rev-vdW-DF2 gives a 1,3-cyclohexadiene overlayer on rhodium(100) (1.82 nm² cell, chd: 1,3-cyclohexadiene) (remark: not checked against measurements; at best metastable in rev-vdW-DF2) a mean adsorption energy per adsorbate (negative if bound) (1.1 per nm²) of -2.67 eV. r²SCAN molecular dynamics gives one impact of a neutral 50 eV Ar atom on initially bare TiN(100), after adding 8.4 Cl per nm² (incident along the normal, aimed at a point 0.1 Å from the highest atom, which is Cl, on a line that passes 0.10 Å from Cl 2.2 Å above the top and 0.10 Å from Ti at the top, slab at 0 K, depths below the host's highest atom, negative above it) (remark: one trajectory, not a mean) a distance from the projectile to its nearest atom (at 45.4 fs) of 2.76 Å, a distance from the projectile to its nearest atom (at 70 fs) of 2.80 Å, a distance from the projectile to its nearest atom (at 94.6 fs) of 3.06 Å, a distance from the projectile to its nearest atom (at 119.5 fs) of 3.26 Å, a distance from the projectile to its nearest atom (at 164 fs) of 3.79 Å and a distance from the projectile to its nearest atom (at 186.5 fs) of 4.06 Å. RPBE gives CdTe (F-43m) (in compression along [100], other stresses relaxed) a true compressive stress (at 0.8% compressive strain) of 0.18 GPa, a true compressive stress (at 2% compressive strain) of 0.43 GPa, a true compressive stress (at 4% compressive strain) of 0.82 GPa, a true compressive stress (at 6% compressive strain) of 1.16 GPa, a true compressive stress (at 8% compressive strain) of 1.47 GPa and a true compressive stress (at 10% compressive strain) of 1.74 GPa. HSE06 gives a Tc substitutional on Ga in InGaZnO<sub>4</sub> (P2/m) (Ga and Zn ordered in rows, charge +1, spin 3/2, about Cs symmetry, nucleus: Tc with 5 O at 1.89 to 2.09 Å, part of the defect and with the most spin) (remark: transition-metal guests' couplings missed their lab check; the orbital term is left out, and may be large) an isotropic ⁹⁹Tc hyperfine coupling a of -328 MHz and an axial ⁹⁹Tc hyperfine coupling b (A∥ = a + 2b) of -14.9 MHz.